Nb₂ScBa₃O₉ (#164), point defect V_O⁰ (next to 1 Nb and 1 Sc), 30-atom cell by HSE -> density of states within about 0.4 eV of the Fermi level 0.230 states/eV per atom
AlWNbC (#164), point defect Ge_Al, 1 in 8 by r²SCAN -> lattice constant a 3.071 Å, lattice constant c 13.56 Å, mean distance from the doped site to its 12 nearest neighbours 2.922 Å, change in volume per atom -0.035 %
GaMgAs (#5), (001) surface plane, 22.5 Å film by HSE (remark: doubtful: it includes the strain energy of another functional's geometry) -> surface energy 0.32 J/m2
MgSr₃P (#221), point defect Mg_Sr⁰, 40-atom cell, from the pure elements by rSCAN (remark: doubtful: it includes the strain energy of another functional's geometry) -> defect formation energy 1.24 eV
Ca3Ag4Al7 (P-1), neutral Ag vacancy (6-fold site), 28-atom cell by HSE -> density of states within about 0.4 eV of the Fermi level 0.318 states/eV per atom
silicon carbide (#5), point defect Ga_Si (site 2 of 3), 1 in 15 by r²SCAN -> lattice constant a 4.294 Å, lattice constant c 2.944 Å, change in volume per atom 0.903 %
ZnAg₂La₅ (#140), point defect La_Ag⁰, 32-atom cell by AM05 -> density of states within about 0.4 eV of the Fermi level 1.197 states/eV per atom
Ba2CuO4 (I4/mmm), (001) surface, 12.8 Å film by r²SCAN -> theoretical band gap 0.00 eV
CoAl11 (P-3m1), neutral Al vacancy (site 4 of 6), 48-atom cell by HSE12s -> density of states within about 0.4 eV of the Fermi level 0.336 states/eV per atom, spin polarisation near the Fermi level 1.88 %, largest spin moment on one atom 1.880 μB
Sc2SbAsO6 (Pm) by MS2 -> theoretical band gap 3.95 eV
Li₂RbCsBr₄ (#38), point defect I_Br (site 2 of 3), 1 in 16 by r²SCAN+D3(BJ) -> theoretical widest gap near the Fermi level 4.885 eV, theoretical gap between filled and empty levels 4.885 eV
MoV₄Ta₅ (#8) by MACE-MPA-0 (machine-learned potential) -> bulk modulus 198 GPa
AlKS₂ (#15), point defect V_S⁰, 32-atom cell, from the pure elements by r²SCAN -> defect formation energy 3.80 eV
Cu₇Nb₆ (#166), (101̄1) surface plane, 8.4 Å film by PET-MAD-S 1.6 (machine-learned potential) -> surface energy 2.38 J/m2
RuNb₃ (#225), point defect Ti_Nb (next to 8 Nb), 1 in 24 by GGA-PBEsol -> density of states within about 0.4 eV of the Fermi level 0.636 states/eV per atom
V₂UO₆ (#12) by r²SCAN -> net moment 0.44 μB/atom
Pd2P (Fm-3m) by GGA-PBEsol -> volume 15.0 Å³/atom
Mn5FeCo4 (P4/mmm), (110) surface, 4.0 Å film by GGA-PBEsol (remark: doubtful) -> work function 4.74 eV
Al₅In₃N₈ (#8) by r²SCAN -> lattice constant a 12.02 Å, lattice constant b 3.249 Å, lattice constant c 11.38 Å
La2AuGa7 (P-4m2), Ag substituting for Au, 1 in 4 by r²SCAN+SOC -> substitution energy 0.72 eV
Hf2TaPt9 (P4/mmm), Zr substituting for Hf, 1 in 4 by GGA-PBEsol -> density of states within about 0.4 eV of the Fermi level 0.636 states/eV per atom
CdK₂SiTe₄ (#121), (100) surface plane, 4.2 Å film by HSE -> electron affinity 2.99 eV
211 MAX phase AlNb₂C by TM -> density of states within about 0.4 eV of the Fermi level 0.358 states/eV per atom
LuYO₃ (#148), (0001) surface plane, 14.9 Å film by GGA-PBEsol -> surface energy 1.52 J/m2
NiSrGe₃ (#107), point defect V_Sr⁰, 25-atom cell, from the pure elements by SG4 (remark: doubtful: it includes the strain energy of another functional's geometry) -> defect formation energy 3.46 eV
Sc3Si5 (P1), neutral Si vacancy (6-fold site), 32-atom cell by HSE -> density of states within about 0.4 eV of the Fermi level 0.292 states/eV per atom
aluminum diboride (#191), point defect Ti_Al, 1 in 24 by PET-OMat-S (machine-learned potential) -> substitution energy -2.76 eV
Ni₄Pt₃PdCo (#42) by HSE -> theoretical band gap 0.00 eV
potassium hydrogen selenite (#2) by r²SCAN+D4 -> volume 13.9 Å³/atom
Pt₂Ru (#139), (001) surface plane, 17.5 Å film by GGA-PBEsol -> surface energy 1.96 J/m2
CuMn2Sn2 (P2/c) by r²SCAN+rVV10 -> density of states within about 0.4 eV of the Fermi level 0.528 states/eV per atom, spin polarisation near the Fermi level -30.37 %, largest spin moment on one atom 3.596 μB
Ga₃MnBa (#123), point defect Ge_Ga, 1 in 18 by r²SCAN+rVV10 (remark: doubtful) -> net spin moment of the cell 0.000 μB, largest spin moment on one atom 2.519 μB